| Compound | Space group | Case | Functional | Remark | Result |
|---|---|---|---|---|---|
| La3InSn3(100) surface | C2/m, No. 12 | 11.4 Å slab | DFT-HSE06 | - | average DOS within approximately ±0.2 eV of the Fermi level 0.586 states/eV per atom |
| La5Se4S(100) surface | I4/mmm, No. 139 | 4.2 Å slab | TASK | - | average DOS within approximately ±0.2 eV of the Fermi level 1.048 states/eV per atom |
| Ca2Pd4InSn | P-3m1 | (10-10) surface, 3.9 Å film | rMS-RPBEl | doubtful | average DOS within approximately ±0.2 eV of the Fermi level 0.674 states/eV per atom |
| Sc2InS(11-20) surface | R3m, No. 160 | 7.0 Å slab | vdW-DF3-opt2 | - | average DOS within approximately ±0.2 eV of the Fermi level 0.861 states/eV per atom |
| V3W3Mo | P-1 | (100) surface, 9.2 Å film | DFT-HSE06 | - | average DOS within approximately ±0.2 eV of the Fermi level 0.559 states/eV per atom |
| Mo2SeTe3 | Pm | sheet, 3 layers | DFT (LDA) | - | average DOS within approximately ±0.2 eV of the Fermi level 0.293 states/eV per atom |
| CaLa2Ag6 | P6/mmm | - | DFT-r2SCAN | - | average DOS within approximately ±0.2 eV of the Fermi level 0.718 states/eV per atom |
| Ti3Mo2Al(101) surface | P4/mmm, No. 123 | 12.1 Å slab | optB88-vdW | - | average DOS within approximately ±0.2 eV of the Fermi level 1.057 states/eV per atom |
| VCr | Imma | - | DFT-r2SCAN | - | average DOS within approximately ±0.2 eV of the Fermi level 0.761 states/eV per atom; mean Fermi speed 4.168 10⁵ m/s |
| BaMg2AuSi | I4mm, No. 107 | - | r²SCAN+rVV10 | - | average DOS within approximately ±0.2 eV of the Fermi level 0.380 states/eV per atom |
| Pt3B2(10-10) surface | R-3c, No. 167 | 6.8 Å slab | DFT-PBEsol | - | average DOS within approximately ±0.2 eV of the Fermi level 0.390 states/eV per atom |
| Zr2PdSi2(100) surface | Immm, No. 71 | 5.7 Å slab | DFT-PBEsol | - | average DOS within approximately ±0.2 eV of the Fermi level 0.678 states/eV per atom |
| In2GaAs2Sb(10-10) surface | P-3m1, No. 164 | 6.8 Å slab | DFT-r2SCAN | doubtful | average DOS within approximately ±0.2 eV of the Fermi level 0.327 states/eV per atom |
| Hf2ZrNbN4 | R-3m | (11-20) surface, 7.9 Å film | r²SCAN+D3(BJ) | - | average DOS within approximately ±0.2 eV of the Fermi level 0.477 states/eV per atom |
| Hf3ZnO | Cmcm | - | r²SCAN+D3(BJ)-ATM | - | average DOS within approximately ±0.2 eV of the Fermi level 0.514 states/eV per atom |
| VSiSb(100) surface | P4/nmm, No. 129 | 5.3 Å slab | r²SCAN+rVV10 | doubtful | average DOS within approximately ±0.2 eV of the Fermi level 0.353 states/eV per atom |
| Nb2CN | P63/mmc | (11-20) surface, 4.7 Å film | DFT-PBEsol | - | average DOS within approximately ±0.2 eV of the Fermi level 0.568 states/eV per atom |
| Sc2Cu2Sn | Cmmm | - | HISS | - | average DOS within approximately ±0.2 eV of the Fermi level 0.510 states/eV per atom |
| Ni2AuSn4 | R-3m | (11-20) surface, 10.5 Å film | r²SCAN+rVV10 | - | average DOS within approximately ±0.2 eV of the Fermi level 0.469 states/eV per atom |
| Sr2PtNiO6(11-20) surface | R-3, No. 148 | 8.3 Å slab | DFT-PBEsol | - | average DOS within approximately ±0.2 eV of the Fermi level 0.900 states/eV per atom |
| Zr3Fe2Ir | P4/mmm, No. 123 | - | DFT-r2SCAN | - | average DOS within approximately ±0.2 eV of the Fermi level 0.625 states/eV per atom; DOS spin polarization near EF -1.79 %; highest spin moment of any atom 1.746 μB |
| HfNbWC3(11-20) surface | P3m1, No. 156 | 4.7 Å slab | vdW-DF2 | - | average DOS within approximately ±0.2 eV of the Fermi level 0.655 states/eV per atom |
| uranium boron carbide | Cmcm, No. 63 | - | PBEsol+SOC | - | average DOS within approximately ±0.2 eV of the Fermi level 1.480 states/eV per atom |
| Ti5Fe4Ga | P4/mmm, No. 123 | - | DFT-r2SCAN | - | average DOS within approximately ±0.2 eV of the Fermi level 0.452 states/eV per atom |
| MgSc2Co | P4/mmm | (110) surface, 8.8 Å film | DFT-PBEsol | - | average DOS within approximately ±0.2 eV of the Fermi level 0.855 states/eV per atom; highest spin moment of any atom 0.000 μB |
| Zr4NiCu(101) surface | P4/mcc, No. 124 | 4.0 Å slab | DFT-HSE06 | - | average DOS within approximately ±0.2 eV of the Fermi level 0.836 states/eV per atom |
| Mg6Ir2Rh | - | (0001) slab, with a thickness of about 8 Å, orientation given in the ordered crystal's own axes | optB88-vdW | - | average DOS within approximately ±0.2 eV of the Fermi level 0.428 states/eV per atom |
| TaIrCo | P63/mmc, No. 194 | - | DFT-HSE06 | - | average DOS within approximately ±0.2 eV of the Fermi level 0.495 states/eV per atom |
| dimagnesium germanide(10-10) surface | P-62m, No. 189 | 12.3 Å slab | DFT-PBEsol | - | average DOS within approximately ±0.2 eV of the Fermi level 0.278 states/eV per atom |
| RuFeIr4 | Pmmm, No. 47 | - | HSE03 | - | average DOS within approximately ±0.2 eV of the Fermi level 0.738 states/eV per atom; DOS spin polarization near EF -9.39 %; highest spin moment of any atom 3.399 μB |
| PtSbAs | P21/c | (001) surface, 9.4 Å film | HISS | - | average DOS within approximately ±0.2 eV of the Fermi level 0.167 states/eV per atom |
| MnFeAl | P4/nmm | (100) surface, 11.2 Å film | DFT-PBEsol | - | average DOS within approximately ±0.2 eV of the Fermi level 0.849 states/eV per atom; DOS spin polarization near EF 9.59 %; highest spin moment of any atom 3.186 μB |